{"formula": "pristine Al(111)", "case": "Mo atom (in F5Mo; bonded to 5 F, and to Al of the surface) of the adsorbed product of the step MoF6 → MoF5* + F*, at a coverage of 0.91/nm²", "xc": "PBEsol ΔSCF on r2SCAN+rVV10 geometries", "remark": "not checked against measurements; the product may have lower forms; about the mean of a spin-split line; less sure for a transition metal in a compound", "ΔE_B(Mo 3d5/2) relative to Mo bound to 6 F in MoF6(g), with the adsorbate-free work function φ added to the Fermi-referenced E_B [eV]": -9.99}
{"formula": "W in place of one Si atom 2.7 Å below the Si-terminated hexagonal MoSi2(10-11) surface", "xc": "BEEF-vdW on rescaled rev-vdW-DF2 geometries", "remark": "the same calculation in rev-vdW-DF2 missed its lab check on pure metals", "energy to replace one silicon atom with tungsten using the elemental solids as reservoirs [eV]": 2.01, "energy of the impurity at this site relative to the same kind of site 4.5 Å deep (negative means more stable here) [eV]": -0.50}
{"formula": "reaction Al(CH3)3F* → Al(CH3)3* + F* on Al-terminated RuAl(100) precovered with 16.7 F per nm²", "case": "lateral cell area: 1.07 nm²", "xc": "r2SCAN+rVV10//rev-vdW-DF2", "remark": "this method puts whole depositions too far uphill; the surface itself rearranges; an adsorbed state may be short-lived; the search may have missed a lower arrangement of the layer", "energy of reaction with all species adsorbed separately [eV]": -0.01}
{"formula": "second transition state in the aqueous cleavage of the Si-Si bond of SiH2(OH)-Si(SiH3)2GeH3 (a cluster model of SiGe) by OH⁻", "case": "3 further explicit waters, etchant at 1 mol/L, associative path; at this point: Si-Si breaks", "xc": "B3LYP-D4/C-PCM", "distance between the central Si and the leaving Si [Å]": 2.720, "absolute value of the imaginary frequency [1/cm]": 104}
{"formula": "amorphous InGaZnO4", "case": "O atom (bonded to 2 In and 1 Ga; to 3 In and 1 Ga without the defect; 3.10 Å from the defect) at an O vacancy holding one H (charge -1; as H on metal; the missing O was bonded to 3 In and 1 Zn; nearest metals In at 2.1 Å, Zn at 2.3 Å, In at 2.5 Å, In at 2.8 Å and Ga at 3.0 Å)", "xc": "LAK on r2SCAN geometries", "remark": "such values missed their lab check; a learned potential made the glass; it may ionize in a larger cell; metals trap two of the electrons, and in HSE06 such forms are almost never as stable as charge +1; includes a lasting rearrangement of the glass", "¹⁷O quadrupolar coupling constant C_Q [MHz]": 3.52}
{"formula": "gas-phase reaction V(NtBu)H3 → V(NtBu)H2 + H", "xc": "PBE0-D3(BJ)", "d(V-H) to the leaving ligand in the reactant [Å]": 1.640, "total Wiberg-Mayer bond order to the leaving ligand": 0.86, "relaxed bond stiffness (inverse compliance) of the bond being cleaved [N/m]": 187, "sum of Bader atomic charges over the leaving ligand in the reactant [e]": -0.42, "D_e to unrelaxed fragments [kJ/mol]": 233}
{"formula": "the gas-phase reaction Mo(NEtMe)6 → Mo(NHMe)(NEtMe)5 + C2H4", "xc": "ωB97M(2)//PBE0-D3(BJ)", "remark": "not checked against measurements; far from the other functionals", "enthalpy of activation at 298 K (one step) [kJ/mol]": 302.5}
{"formula": "intermediate in the aqueous cleavage of the Si-O bond of Si(CH3)(OH)2-OSi(OH)3 (a cluster model of a low-k organosilicate) by OH⁻", "case": "3 further explicit waters, etchant at 1 mol/L, associative path; at this point: adduct", "xc": "B3LYP-D4/C-PCM", "d(Si–O) for the bond to the leaving group [Å]": 1.811}
{"formula": "decomposition of *CH2CC to *CH2C and *C over CsCl-type RuSi(110) with mixed Ru/Si termination", "xc": "rev-vdW-DF2", "breaking C–C bond length in the transition state [Å]": 1.83, "magnitude of the imaginary frequency at the transition state in the rigid-slab approximation [1/cm]": 310, "net Bader charge of the adsorbate at the transition state [e]": -2.32, "ΔE_ZPE‡ for the forward reaction [eV]": -0.04}
{"formula": "NH adlayer on Al-terminated NiAl(100)", "case": "lateral cell area: 1.0 nm²", "xc": "optB88-vdW//rev-vdW-DF2", "remark": "not checked against measurements; the surface itself rearranges", "adlayer formation energy per adsorbate at 6.0/nm², with gaseous NH3 and H2 as reference states [eV]": -1.50, "adlayer formation energy per adsorbate at 8.0/nm², with gaseous NH3 and H2 as reference states [eV]": -1.39, "adlayer formation energy per adsorbate at 12.1/nm², with gaseous NH3 and H2 as reference states [eV]": -1.32}
{"formula": "bare Ru(0001) surface", "case": "reaction Ru(dmbd)(CO)3 → Ru(dmbd)(CO)2* + CO* (Ru(dmbd)(CO)3 = tricarbonyl(2,3-dimethylbutadiene)ruthenium) at a full inhibitor layer of ethanol (bound by EtOH → C2H5O* + ½ H2; 5.7 per nm²), slab cell with a surface area of 1.57 nm²", "xc": "optB88-vdW//r2SCAN+rVV10", "remark": "not checked against measurements; the inhibitors move aside, over an unknown barrier", "reaction energy to the adsorbed products, relative to the separated reactants [eV]": -0.66}
{"formula": "gas-phase ion-pair formation e⁻ + Si(allyl)(OMe)3 → Si(OMe)3⁺ + allyl⁻ + e⁻", "xc": "r2SCAN-D4//ωB97X-D3(BJ)", "remark": "not checked against measurements", "E_th (thermochemical, 0 K) [eV]": 8.91}
{"formula": "oxygen vacancy near the SiO2/Si(001) interface", "case": "0.0 Å into the Si from interface 1, total charge 0, reaction: Si-Si + HF → Si-F + H-Si", "xc": "r²SCAN", "remark": "one path at one site in one model; an end point may not be fully relaxed; more than one step, with one saddle converged; the path dips below its start; the reactants have a lower arrangement; not checked against measurements", "E_a (forward) [eV]": 1.40}
{"formula": "short-circuited CoAl(001)/Al0.67Sc0.33N(0001)/CoAl(001) capacitor with a wurtzite film and Co-terminated electrodes", "case": "8 cation monolayers, alloy ordered with zigzag chains of the minor cation, misfit taken up by straining the CsCl-type CoAl, atomically abrupt interfaces, no domain walls", "xc": "spin-polarized r2SCAN+rVV10 on geometries relaxed without spin", "remark": "the same calculation in HSE06 missed its lab check; sensitive to spin", "electron SBH at the interface on the tail side of the polarization vector [eV]": 1.43, "electron barrier height for polarization directed toward the interface [eV]": 0.52, "E_F − E_V at the interface that the polarisation points away from [eV]": 1.56, "φ_Bp at the interface where P points from the film into the electrode [eV]": 2.48}
{"formula": "wurtzite GaN", "case": "Re atom occupying a Ga lattice site (Re_Ga), total magnetic moment 1 μB for q = +3 and 2 μB for q = +2", "xc": "r2SCAN + one-dimensional multiphonon theory with HSE06 coupling", "remark": "other routes probably dominate; such values missed their lab check badly, and real capture can be far faster", "σ_n (direct multiphonon, 300 K, q = +3) [cm²]": 3.3e-24}
{"formula": "SH/H-terminated Ge(100)-(2×1) (one of each per dimer, all SH on the same side of the dimer row)", "case": "surface S atom (bonded to Ge, and to Si of the adsorbate; accepting an H bond from S; 0.1 Å below the adsorbate-free surface's top heavy atom) beside the adsorbed product of the step S-H* + SiMe3(NMe2) → S-SiMe3* + HNMe2, at a coverage of 0.78/nm²", "xc": "HSE06 ΔSCF on r2SCAN+rVV10 geometries", "remark": "its lab check passed, but had no case like this; the product may have lower forms", "E_B(S 2p3/2) (adsorbate-free surface E_vac = 0, calibrated to one experimental line) [eV]": 166.55}